K₂Na₂ZrS₃Se (space group Cm)
functional: DFT (PBEsol)
remark: doubtful
hole effective mass (harmonic mean over directions): 3.624 m0

Mg₃ZnGe₄O₁₂ (space group C2)
functional: rMS-RPBEl
hole effective mass (harmonic mean over directions): 2.001 m0

LaYTa2O8 (space group P2)
functional: DFT-LDA
hole effective mass (harmonic mean over directions): 2.046 m0

LuSi2NbO8 (space group I-4m2)
functional: DFT (PBEsol)
remark: doubtful: two programs disagree under PBEsol
hole effective mass (harmonic mean over directions): 4.524 m0

Hf₃Se₃S₂Te (space group P1)
functional: r2SCAN+D3(BJ)
hole effective mass (harmonic mean over directions): 0.319 m0
Γ-point frequency of the computational cell's topmost phonon branch: 305.6 cm⁻¹
excess enthalpy over a mechanical mixture of R3 Hf₃Se₅Te and R3 Hf₃S₅Te: 0.140 meV per atom

BaSrCu₄O₄ (space group I-4m2)
functional: DFT (PBEsol)
hole effective mass (harmonic mean over directions): 1.343 m0
arithmetic mean of the Voigt and Reuss shear moduli: 24.75 GPa
aggregate Young's modulus Y (VRH): 67.28 GPa
Γ-point frequency of the computational cell's topmost phonon branch: 598.1 cm⁻¹
excess enthalpy over a mechanical mixture of I41/amd BaCu₂O₂ and I41/amd SrCu₂O₂: 6.736 meV per atom
Poisson's ratio (Hill): 0.359

ScInAlN₃ (space group P3m1)
functional: MS-B86bl
hole effective mass (harmonic mean over directions): 0.676 m0

CsLiTe (space group Pnma)
functional: DFT (PBEsol)
remark: doubtful
hole effective mass (harmonic mean over directions): 0.769 m0

Ba3PCl3 (space group Pm-3m)
functional: TASK
hole effective mass (harmonic mean over directions): 0.472 m0

CaMgTi₂O₆ (space group R3)
functional: DFT (PBEsol)
remark: doubtful
hole effective mass (harmonic mean over directions): 1.965 m0

SrCaAlTaO₆ (space group F-43m)
functional: BLYP
remark: doubtful
hole effective mass (harmonic mean over directions): 1.167 m0

Rb2LaYTe4 (space group P2/m)
functional: r2SCAN meta-GGA
hole effective mass (harmonic mean over directions): 0.450 m0

LuAlBr₄Cl₂ (space group C2)
functional: DFT-LDA
hole effective mass (harmonic mean over directions): 1.890 m0

BaCaMo₂O₈ (space group I-4)
functional: vdW-DF2
remark: doubtful
hole effective mass (harmonic mean over directions): 2.817 m0

Ag3Au3H4F2 (space group Cm)
functional: vdW-DF2
hole effective mass (harmonic mean over directions): 1.108 m0

Li₂BrClF₈ (space group P-4)
functional: LDA+SOC
remark: doubtful
hole effective mass (harmonic mean over directions): 5.247 m0